Calculated properties

Formula & Space group & System & Functional & Remark & Result \\
\hline
Cu2O & Pn-3m & Cu-site Rh & r2SCAN & - & d_min(Rh–O), q = +1 1.99 Å; Rh dopant offset from the lattice site at q = +1 0.01 Å; d_min(Rh–O), q = -1 2.07 Å; Rh dopant offset from the lattice site at q = -1 0.00 Å \\
HfZrO4 & P-1 & Hf-site Rh, an ordered alloy & HSE06 & this charge state isn't settled & d_min(Rh–O), q = -5 2.01 Å; Rh dopant offset from the lattice site at q = -5 1.54 Å \\